Simulation summary

We ran rev-vdW-DF2 on CHCHC adsorbed on Al-terminated D023-ZrAl3(110) and found that its smallest bond length between C of the adsorbate and Al of the surface is 2.05 Å, its smallest bond length between C of the adsorbate and Zr of the surface is 2.27 Å, its d_max(C-C) within the adsorbate is 1.43 Å and its d(C–H) in the adsorbate is 1.10 Å.
We ran rev-vdW-DF2 on CH3 on Al-terminated Al3Ta(110) with 17.2 F atoms per nm² preadsorbed (slab area 1.4 × 10⁻¹⁴ cm² per cell) (remark: the surface itself rearranges; the layer rearranges into a lower form than its reference; an adsorbed state may be short-lived; the layer has a lower arrangement that the search missed; may include a further rebuilding of the surface; the layer is metastable) and found that its smallest bond length between C of the adsorbate and Al of the surface is 1.93 Å and its d(C–H) in the adsorbate is 1.10 Å.
When CH3CCHCCH2 adsorbed on Al-terminated Ni2Al3(10-11) is calculated with rev-vdW-DF2, the smallest bond length between C of the adsorbate and Al of the surface is 2.02 Å and the d_max(C-C) within the adsorbate is 1.53 Å.
We ran rev-vdW-DF2 on cyclo[C(CHCH3)CHCHCHCH](ads) on NiAl(100), Al-terminated and found that its smallest bond length between C of the adsorbate and Al of the surface is 2.14 Å and its d_max(C-C) within the adsorbate is 1.52 Å.
We ran rev-vdW-DF2 on adsorbed CHCHCHCHCCHCH on the Al/Cu-terminated (001) facet of the η2 phase of CuAl (lattice parameters a > c > b) and found that its smallest bond length between C of the adsorbate and Al of the surface is 2.01 Å, its smallest bond length between C of the adsorbate and Cu of the surface is 2.23 Å and its d_max(C-C) within the adsorbate is 1.50 Å.
We ran rev-vdW-DF2 on CH3 adsorbed on (110)-oriented, Al/Co-terminated CoAl after prior adsorption of 4.4 AlCl per nm² (slab area 0.91 × 10⁻¹⁴ cm² per cell) and found that its smallest bond length between C of the adsorbate and Al of the surface is 2.18 Å, its smallest bond length between C of the adsorbate and Co of the surface is 2.18 Å and its largest C-H bond length inside the adsorbate is 1.12 Å.
When RuCl2(CO)3 adsorbed on the Al-terminated (100) face of RuAl after preadsorption of 5.6 CH3 species per nm² (slab area 1.07 × 10⁻¹⁴ cm² per cell) is calculated with rev-vdW-DF2 (remark: the layer rearranges into a higher form than its reference, and a lower one may exist), the smallest bond length between C of the adsorbate and Al of the surface is 2.15 Å, the smallest bond length between O of the adsorbate and Al of the surface is 2.04 Å, the smallest bond length between Cl of the adsorbate and Al of the surface is 2.34 Å, the largest Ru-C bond length inside the adsorbate is 1.93 Å, the largest C-O bond length inside the adsorbate is 1.24 Å and the largest Ru-Cl bond length inside the adsorbate is 2.54 Å.